Q: What does PBEsol give for a neutral Mn vacancy in AuMn [Pm-3m] (32-atom cell, Au-rich)?
A: The E_f is 0.82 eV.

Q: What does PBEsol give for a (010)-oriented surface of beta-iron monoboride (8.8 Å thick layer)?
A: The electronic density of states near the Fermi level (within about 0.2 eV) is 0.872 states/eV per atom, the near-E_F spin polarization is -56.50 % and the maximum spin magnetic moment on a single atom is 1.598 Bohr magnetons.